- low-density amorphous InGaZnO₄ (5.24 g/cm³), Zn atom (bonded to 4 O; 3.43 Å from the defect) at interstitial H (charge +1; as a hydroxyl; nearest metals Ga at 2.4 Å, In at 2.6 Å, Zn at 3.2 Å, Zn at 3.4 Å and Ga at 3.8 Å): LAK on r2SCAN geometries (remark: such values missed their lab check; a learned potential made the glass; the structure isn't a minimum in HSE06) ⁶⁷Zn NQCC (C_Q) 27.8 MHz